Computed values

BaEr₂Se₄ [Pnma], T/K = 300 | r2SCAN+rVV10 | lattice thermal conductivity along the a axis within a single 100 nm grain: 1.2 W/m-K | intragranular κ_lat along the b axis (grain size 100 nm): 2.8 W/m-K | single-grain lattice thermal conductivity κl (c axis, 100 nm grain): 1.3 W/m-K
BaGd₂Se₄ [Pnma], T/K = 600 | r2SCAN+rVV10 | phonon frequency at 50% of cumulative κ_lat (grain size 100 nm): 44 cm-1 | phonon frequency at 90% of cumulative κ_lat (grain size 100 nm): 102 cm-1
Ca2TiSnSi2O10 [P-1], at 300 K | DFT-r2SCAN | lattice thermal conductivity along the a axis within a single 100 nm grain: 2.5 W/m-K | intragranular κ_lat along the b axis (grain size 100 nm): 2.7 W/m-K | single-grain lattice thermal conductivity κl (c axis, 100 nm grain): 1.9 W/m-K
tetragonal inverse spinel zinc orthogermanate, T/K = 300 | DFT-r2SCAN | a-axis lattice thermal conductivity: 11 W/m-K | κL,b: 11 W/m-K | lattice thermal conductivity along [001]: 12 W/m-K
TaCr₂ [Fd3̄m] | DFT-r2SCAN | mean vibrational wavenumber of the Ta sublattice: 131 cm-1 | mean vibrational wavenumber of the Cr sublattice: 251 cm-1
GaMoO₃ [C2/c] | r2SCAN+U | mean vibrational wavenumber of the Ga sublattice: 256 cm-1 | mean vibrational wavenumber of the Mo sublattice: 218 cm-1 | mean vibrational wavenumber of the O sublattice: 465 cm-1
SrAu₂P₄ [Fddd] | DFT-r2SCAN | phonon free energy at 50 K: 37 meV per atom | phonon free energy at 100 K: 32 meV per atom | phonon free energy at 200 K: 10 meV per atom | phonon free energy at 298 K: -21 meV per atom | phonon free energy at 600 K: -158 meV per atom | phonon free energy at 1000 K: -397 meV per atom
AgIrTeO₆ [P3̄1c] | DFT-r2SCAN | V/N: 12.9 Å³/atom
Mg₂ZrSnO₆ [R3] | DFT-r2SCAN (remark: signs depend on the cell's orientation) | r33 Pockels coefficient: 3.83 pm/V | r13 Pockels coefficient: -2.05 pm/V | r22 Pockels coefficient: -1.11 pm/V | r11 Pockels coefficient: 0.56 pm/V | r41 Pockels coefficient: 0.38 pm/V | r51 Pockels coefficient: 0.18 pm/V
Sr₄Bi₆O₁₉ [I23], n-type carriers | r2SCAN + SOC (remark: The undoped crystal's own electrons and holes change the coefficient by 10 μV/K or more up to 10¹⁹ per cm³ at 900 K, and the second set's often at heavier doping and lower temperature too. Those values hang on the gap, and on giving electrons and holes the same relaxation time. r2SCAN usually makes a gap too narrow. HSE06 gives these bands a gap of 1.57 eV) | (PF/τ)_max (300 K): 2.5 ×10¹⁰ W/(m K² s) | (PF/τ)_max (600 K): 6.8 ×10¹⁰ W/(m K² s) | (PF/τ)_max (900 K): 12 ×10¹⁰ W/(m K² s)
La₂ZnTi₃O₁₀ [I4̄m2] | DFT-r2SCAN | largest linear electro-optic coefficient: 1.28 pm/V | maximum n³r: 16.1 pm/V | maximum n³r/ε with ε along the applied field: 0.50 pm/V
SrGd₂O₄ [Fd3̄m] | DFT-r2SCAN | phonon free energy at 50 K: 50 meV per atom | phonon free energy at 100 K: 47 meV per atom | phonon free energy at 200 K: 35 meV per atom | phonon free energy at 298 K: 13 meV per atom | phonon free energy at 600 K: -92 meV per atom | phonon free energy at 1000 K: -289 meV per atom
KNaO [P4/nmm], hole carriers | HSE06 + SOC | Seebeck coefficient at 600 K and a carrier concentration of 1e+18 cm⁻³: 849 uV/K | Seebeck coefficient at 600 K and a carrier concentration of 1e+19 cm⁻³: 650 uV/K | Seebeck coefficient at 600 K and a carrier concentration of 1e+20 cm⁻³: 453 uV/K | Seebeck coefficient at 600 K and a carrier concentration of 1e+21 cm⁻³: 264 uV/K
AuInS [P2₁/c], n-type carriers | HSE06 + SOC | (PF/τ)_max (300 K): 11 ×10¹⁰ W/(m K² s) | (PF/τ)_max (600 K): 32 ×10¹⁰ W/(m K² s) | (PF/τ)_max (900 K): 60 ×10¹⁰ W/(m K² s)
Dy₃WO₆(BO₃) [P6₃] | DFT-r2SCAN (remark: signs depend on the cell's orientation) | piezoelectric strain constant d14: -4.2 pC/N | piezoelectric strain constant d15: 10.8 pC/N | piezoelectric strain constant d31: 0.6 pC/N | piezoelectric strain constant d33: 1.3 pC/N
Sr₂SiSe₄ [Ama2] | r2SCAN+rVV10 | mean vibrational wavenumber of the Sr sublattice: 103 cm-1 | mean vibrational wavenumber of the Si sublattice: 369 cm-1 | mean vibrational wavenumber of the Se sublattice: 136 cm-1
ordered Ba₀.₅Ca₀.₅F [R3̄m], T/K = 300 | DFT-r2SCAN | phonon frequency at 50% of cumulative κ_lat (grain size 100 nm): 57 cm-1 | phonon frequency at 90% of cumulative κ_lat (grain size 100 nm): 113 cm-1
popovite (Cu₅O₂(AsO₄)₂) | DFT-r2SCAN | rms vibrational amplitude of Cu in the a direction at 298 K: 0.097 Å | rms displacement of Cu along the b axis at 298 K: 0.089 Å | rms displacement of Cu along c at 298 K: 0.105 Å | rms vibrational amplitude of As in the a direction at 298 K: 0.072 Å | rms displacement of As along the b axis at 298 K: 0.071 Å | rms displacement of As along c at 298 K: 0.076 Å
PdCu3N [Pm-3m] | r2SCAN + SOC (remark: The undoped crystal's own electrons and holes change the coefficient by 10 μV/K or more up to 10²⁰ per cm³ at 300 K, up to 10²¹ at 600 K and up to 10²¹ at 900 K, and the second set's often at heavier doping and lower temperature too. Those values, of which some even have their sign reversed, hang on the overlap, and on giving electrons and holes the same relaxation time. r2SCAN can close a real gap. HSE06 gives these bands no gap) | electrical conductivity per relaxation time σ/τ of the undoped material at 300 K: 29 ×10¹⁸ per Ω m s | electrical conductivity per relaxation time σ/τ of the undoped material at 600 K: 38 ×10¹⁸ per Ω m s | electrical conductivity per relaxation time σ/τ of the undoped material at 900 K: 50 ×10¹⁸ per Ω m s
Na₅Hf₂F₁₃ [C2/m], hole carriers | HSE06 + SOC (remark: The holes are so heavy that they may hop rather than move in bands, which the calculation assumes) | Seebeck coefficient at 600 K and a carrier concentration of 1e+18 cm⁻³: 823 uV/K | Seebeck coefficient at 600 K and a carrier concentration of 1e+19 cm⁻³: 624 uV/K | Seebeck coefficient at 600 K and a carrier concentration of 1e+20 cm⁻³: 426 uV/K | Seebeck coefficient at 600 K and a carrier concentration of 1e+21 cm⁻³: 225 uV/K
calcium magnesium silicide [Pnma] | HSE06 + SOC | electrical conductivity per relaxation time σ/τ of the undoped material at 300 K: 0.0075 ×10¹⁸ per Ω m s | electrical conductivity per relaxation time σ/τ of the undoped material at 600 K: 0.35 ×10¹⁸ per Ω m s | electrical conductivity per relaxation time σ/τ of the undoped material at 900 K: 1.6 ×10¹⁸ per Ω m s
Au₂InGa₂ [P6₃/mmc] | DFT-r2SCAN | pressure coefficient dω/dp of the highest optical phonon: 4.1 cm-1/GPa | γi of the highest-frequency mode: 2.20 | lowest Grüneisen parameter among modes from 50 cm-1 upward: 2.2 | volumetric elastic modulus: 89 GPa
ZnPdScO₄ [C2/c], T/K = 300 | DFT-r2SCAN | a-axis lattice thermal conductivity: 22 W/m-K | κL,b: 20 W/m-K | lattice thermal conductivity along [001]: 20 W/m-K
ordered Sn₀.₅Si₀.₅Se₂ [P4̄2c] | DFT-r2SCAN | NLO coefficient d_powder: 20.4 pm/V | largest second-harmonic generation d coefficient for all-parallel polarisations: 27.9 pm/V | Miller δ: 0.099 pm/V
Ag₃SbSe₄ [I4̄2m] | r2SCAN + SOC (remark: The undoped crystal's own electrons and holes change the coefficient by 10 μV/K or more up to 10¹⁹ per cm³ at 300 K, up to 10²⁰ at 600 K and up to 10²⁰ at 900 K, and the second set's often at heavier doping and lower temperature too. Those values, of which some even have their sign reversed, hang on the gap, and on giving electrons and holes the same relaxation time. r2SCAN can close a real gap. HSE06 gives these bands a gap of 0.45 eV) | electrical conductivity per relaxation time σ/τ of the undoped material at 300 K: 0.55 ×10¹⁸ per Ω m s | electrical conductivity per relaxation time σ/τ of the undoped material at 600 K: 1.6 ×10¹⁸ per Ω m s | electrical conductivity per relaxation time σ/τ of the undoped material at 900 K: 3.3 ×10¹⁸ per Ω m s
CsHoCoSe₃ [Cmcm] | r2SCAN+rVV10 | rms vibrational amplitude of Co in the a direction at 298 K: 0.101 Å | rms displacement of Co along the b axis at 298 K: 0.125 Å | rms displacement of Co along c at 298 K: 0.103 Å | rms vibrational amplitude of Se in the a direction at 298 K: 0.100 Å | rms displacement of Se along the b axis at 298 K: 0.113 Å | rms displacement of Se along c at 298 K: 0.104 Å
YAlGeO₅ [Pbam], T/K = 600 | DFT-r2SCAN | a-axis lattice thermal conductivity: 4.6 W/m-K | κL,b: 5.6 W/m-K | lattice thermal conductivity along [001]: 6.3 W/m-K
SrCd₂Sb₂ [P3̄m1], hole carriers | HSE06 + SOC | Seebeck coefficient at 900 K and a carrier concentration of 1e+18 cm⁻³: -52 uV/K | Seebeck coefficient at 900 K and a carrier concentration of 1e+19 cm⁻³: 268 uV/K | Seebeck coefficient at 900 K and a carrier concentration of 1e+20 cm⁻³: 168 uV/K
Mg2NF [I41/amd] | DFT-r2SCAN | ∂Pa/∂T at constant strain at 300 K: 4.7 MPa/K | thermal pressure coefficient along the b axis at 300 K: 4.7 MPa/K | c-axis thermal pressure coefficient at 300 K: 2.3 MPa/K
Ca₄Hf₄O₁₁ [Pm], n-type carriers | HSE06 + SOC | (PF/τ)_max (300 K): 5.3 ×10¹⁰ W/(m K² s) | (PF/τ)_max (600 K): 14 ×10¹⁰ W/(m K² s) | (PF/τ)_max (900 K): 23 ×10¹⁰ W/(m K² s)
ordered Ba₀.₅Sr₀.₅CuO₂ [Amm2], T/K = 600 | DFT-r2SCAN | size of cubic forces relative to harmonic forces in per cent for classical thermal motion: 27 | percent of heat-carrying phonon scattering due to four-phonon processes: 19 | tunnelling contribution as a percentage of thermal conductivity: 20
ordered W₀.₅Mo₀.₅S₂ [P6̄m2], T/K = 300 | r2SCAN+rVV10 | median group velocity of heat-carrying phonons along the direction of highest thermal conductivity: 2.7 km s⁻¹ | median lifetime of heat-carrying phonons along the direction of highest thermal conductivity: 59 ps